{"compound": "Zn0.875Mg0.125Se0.625Te0.375/ZnS0.3125Te0.6875 on InP(001)", "method": "HSE06 + SOC", "conduction band offset Ec(second layer) − Ec(first layer) [eV]": 0.093, "valence band offset Ev(first layer) − Ev(second layer) [eV]": -0.286, "theoretical Eg(first layer) [eV]": 1.945, "theoretical Eg(second layer) [eV]": 1.752}
{"compound": "CuPd (110)/TiSi2 (010) (C54 structure) interface", "method": "r²SCAN+rVV10", "interfacial distance [Å]": 1.53}
{"compound": "I-42d ZnSiAs2 (101) on an I-42d CuAlSe2 (101) substrate, coincidence cell 2", "method": "r²SCAN+rVV10", "remark": "this method missed its lab check", "valence band offset Ev(film) − Ev(substrate) [eV]": 0.55, "conduction band offset Ec(film) − Ec(substrate) [eV]": 0.36}
{"compound": "F-43m CdTe (110) on a P6_3/mmc BN (0001) substrate", "method": "r²SCAN+rVV10 with HSE06 band edges", "valence band offset Ev(film) − Ev(substrate) [eV]": 1.34, "conduction band offset Ec(film) − Ec(substrate) [eV]": -2.89}